{"compound": "RuSi", "space_group": "#62", "method": "r2SCAN meta-GGA", "elastic constant C44 [GPa]": 114, "elastic constant C55 [GPa]": 105, "elastic constant C66 [GPa]": 132}
{"compound": "K4AcPu3O12", "space_group": "#139", "method": "r2SCAN meta-GGA", "average volume per atom [Å³/atom]": 17}
{"compound": "BaSr2FeO5", "space_group": "#71", "method": "HSE06 hybrid DFT", "magnitude of the largest Fe magnetic moment within atomic spheres [Bohr magnetons]": 3.57}
{"compound": "Lu(OH)2Cl", "space_group": "#11", "method": "r2SCAN meta-GGA", "r2SCAN band gap without spin-orbit coupling [eV]": 5.36}